DFT results

Calculations on the conversion of C6H6* and O* to OH* and cyclic CCHCHCHCHCH* on ruthenium (10-15) with rev-vdW-DF2 (remark: not checked against measurements) yield a reaction energy (each species adsorbed separately) of 0.14 eV.
Calculations on the reaction CH3CH2CH* → CH3CH2C* + H* on Al-terminated RuAl(100) with r²SCAN+rVV10//rev-vdW-DF2 (remark: not checked against measurements) yield a reaction energy (each species adsorbed separately) of 0.81 eV.
Calculations on the reaction SiMe3(NMe2) → SiMe3* + NMe2* (opening one of the surface's Si-O bonds; SiMe3(NMe2) = (dimethylamino)trimethylsilane) on α-cristobalite SiO2(101) with 4.9 Si-H per nm² (1.63 nm² cell) with HSE06-D3(BJ)//r²SCAN+rVV10 (remark: not checked against measurements) yield a reaction energy (from the separated reactants to the adsorbed products) of 0.72 eV.
Calculations on CNH2* dissociation into NH2* and C* on the N/Ti-terminated TiN(100) surface with RPBE//rev-vdW-DF2 (remark: not checked against measurements) yield a reaction energy (each species adsorbed separately) of 0.07 eV.
Calculations on the reaction [C2H5S]* + HfCl4 → Cl* + [C2H5S]HfCl3 at a full inhibitor layer of ethanethiol (bound by EtSH + OH* → C2H5S* + H2O; 3.3 per nm²), less one molecule per cell, on amorphous HfO2 with 6.7 OH per nm² (1.19 nm² cell) with ωB97M-V//r²SCAN+rVV10 (remark: not checked against measurements; one patch of a glass that a learned potential made) yield a reaction energy (from the separated reactants to the separated products) of 0.08 eV.
Calculations on the reaction Si-CH3 + CH3OH → Si-OCH3 + CH4 of one molecule with one Si-CH3 bond in carbon-doped oxide (SiCOH) with two CH3 for every three Si (amorphous Si27C18O45H54 model) (single typical site: bond length 1.85 Å, Si under attack with 3 O and 1 C neighbors, departing C with 3 H and 1 Si neighbors and angles to the bond of 111°, 111° and 111°) with rev-vdW-DF2 on r²SCAN+rVV10 geometries (remark: the same calculation in r2SCAN+rVV10 missed its lab check on reaction energies; the glass is a bond-switching model) yield a reaction energy (from the free gas and the empty glass, with the by-product removed to the gas, negative if favourable) of -1.18 eV.
Calculations on the reaction C4H9S* + H2O → BuSH + OH* at a full inhibitor layer of butanethiol (bound by BuSH → C4H9S* + ½ H2; 6.1 per nm²) on bare Co(0001) (1.47 nm² cell) with optB88-vdW//r²SCAN+rVV10 (remark: r2SCAN+rVV10 missed its lab check on layers' densities and losses) yield a reaction energy (from the separated reactants to the adsorbed products) of 1.26 eV, a reaction energy (from the separated reactants to the separated products) of 2.31 eV and a desorption energy of the gaseous product of 1.05 eV.
Calculations on the reaction SiC* → C* + Si* on Si-terminated Mo3Si(110) with optB88-vdW//rev-vdW-DF2 (remark: not checked against measurements) yield a reaction energy (each species adsorbed separately) of 0.51 eV.